DFT results

formula; space group; case; method; remark; defect formation energy [eV]
beta-Mn2V2O7; -; neutral missing vanadium atom (Va_V), 33-atom cell, from the pure elements; r2SCAN; "not the ground state; doubtful: it includes the strain energy of another functional's geometry"; 8.1
TaN; P-62m; neutral N vacancy, 36-atom cell, Ta-rich; MACE-MPA-0 (machine-learned potential); -; 0.2
AlNbO4; Pbcn; neutral Nb antisite on the Al site (Nb_Al), 48-atom cell, from the pure elements; PBEsol; -; 2.8
anatase HfO2; I41/amd; neutral Hf vacancy, 30-atom cell, O-rich; PBEsol; doubtful: it includes the strain energy of another functional's geometry; 7.5
Zr2Ge2PCl; P4mm; neutral Cl antisite on the P site (Cl_P), 24-atom cell, from the pure elements; PET-MAD-S 1.6 (machine-learned potential); -; -0.9
α-BiB3O6; C2; neutral F interstitial, 30-atom cell, from the pure elements; LDA; doubtful: it includes the strain energy of another functional's geometry; -1.0
ordered InP0.5As0.5; Pm; neutral missing As atom (V_As) (site 3 of 3), 24-atom cell, from the pure elements; PBEsol; -; 2.3
MgTiO3; C2/m; neutral missing O atom (V_O) (5-fold site), 30-atom cell, from the pure elements; SevenNet-l3i5 (machine-learned potential); -; 6.0
Hf7TiC4N4; Pmm2; neutral native N interstitial (N_i), 32-atom cell, from the pure elements; r2SCAN+rVV10; doubtful: it includes the strain energy of another functional's geometry; 2.8
CdZn3Sn2O8; Imm2; neutral missing O atom (V_O) (next to 1 Cd, 1 Sn and 2 Zn), 28-atom cell, from the pure elements; SevenNet-l3i5+D3(BJ) (machine-learned potential); -; 3.6
SnSi7; P3m1; neutral Si vacancy (site 3 of 7), 32-atom cell, Si-rich; LDA; doubtful: it includes the strain energy of another functional's geometry; 3.4
Si5C; Imm2; neutral native C interstitial (C_i), 30-atom cell, Si-rich; PBEsol; -; 1.3